Calculated properties

the aqueous oxidation of the Ga-N bond of GaCl2(H2O)-NH2 (a cluster model of GaN) by Br2, 3 further explicit waters, etchant at 1 mol/L, multistep oxidation; PBE0-D3(BJ)/SMD//B3LYP-D4 (remark: this method missed its lab check; includes the metal's uptake of water; the metal may hold too few waters); Gibbs energy of the reactant complex relative to the separated reactants (25 °C) 23.2 kJ/mol; Gibbs energy of the first intermediate relative to the separated reactants (with the bond whole and no new group other than water on the metal, 25 °C) 24.3 kJ/mol; Gibbs energy of the second intermediate relative to the separated reactants (with the bond whole and no new group other than water on the metal after the oxidant has split, 25 °C) 34.3 kJ/mol; Gibbs energy of the third transition state relative to the separated reactants (Ga-Br forms, 25 °C) 54.3 kJ/mol; Gibbs energy of the third intermediate relative to the separated reactants (with the bond whole and a new group other than water on the metal after the oxidant has split, 25 °C) 20.0 kJ/mol; Gibbs energy of the product complex relative to the separated reactants (25 °C) 16.3 kJ/mol
wet-chemical oxidation of the Ge-Ge bond in the germanium model cluster Ge(OH)3-GeH3 by aqueous H2O2 containing F⁻, multi-step oxidation pathway, 3 extra explicit waters, 1 mol L⁻¹ pre-associated etchant; r2SCAN-D4/SMD//B3LYP-D4 (remark: this method missed its lab check); Gibbs energy of the reactant complex relative to the separated reactants (25 °C) 4.7 kJ/mol; Gibbs energy of the first transition state relative to the separated reactants (Ge-O forms and H transfer, 25 °C) 43.1 kJ/mol; Gibbs energy of the intermediate relative to the separated reactants (adduct, 25 °C) 40.1 kJ/mol; Gibbs energy of the second transition state relative to the separated reactants (Ge-O forms, Ge-Ge breaks, O-O breaks and 2 H transfers, 25 °C) 60.8 kJ/mol; Gibbs energy of the product complex relative to the separated reactants (25 °C) -354.1 kJ/mol
cleavage of the Zr–O bond by H2O2 (O–O bond retained) in water for the Zr(OH)2F-OZr(OH)3 cluster model of ZrO2, 1 M etchant, 3 more waters treated explicitly, bond from the metal to the incoming group forms first; LC-ωPBE-D3(BJ)/SMD//B3LYP-D4 (remark: this method missed its lab check; includes the metal's uptake of water; the metal may hold too few waters; forms with a further bridge, which can be much lower, were left out); Gibbs energy of the reactant complex relative to the separated reactants (25 °C) -72.7 kJ/mol; Gibbs energy of the first transition state relative to the separated reactants (Zr-O forms, 25 °C) -49.1 kJ/mol; Gibbs energy of the first intermediate relative to the separated reactants (with the bond whole and a new group other than water on the metal, 25 °C) -76.2 kJ/mol; Gibbs energy of the second transition state relative to the separated reactants (H transfer, 25 °C) -62.6 kJ/mol; Gibbs energy of the third intermediate relative to the separated reactants (with the bond whole and a new group other than water on the metal, 25 °C) -89.1 kJ/mol
aqueous cleavage of the Si-O bond of Si(OH)-O at a corner of the cube Si8O12, whose other corners bear H (a cluster model of SiO2) by acid hydrolysis with H3O⁺, 3 extra explicit H2O, [etchant] = 1 M, associative pathway; LC-ωPBE-D3(BJ)/SMD//B3LYP-D4 (remark: this method missed its lab check; probably too high, as the hydronium must stay beside the bond); Gibbs energy of the reactant complex relative to the separated reactants (25 °C) 36.5 kJ/mol; Gibbs energy of the first transition state relative to the separated reactants (Si-O forms and H transfer, 25 °C) 81.7 kJ/mol; Gibbs energy of the first intermediate relative to the separated reactants (adduct, 25 °C) 81.4 kJ/mol; Gibbs energy of the second intermediate relative to the separated reactants (adduct, 25 °C) 95.0 kJ/mol; Gibbs energy of the third transition state relative to the separated reactants (Si-O breaks, 25 °C) 98.2 kJ/mol; Gibbs energy of the product complex relative to the separated reactants (25 °C) 48.4 kJ/mol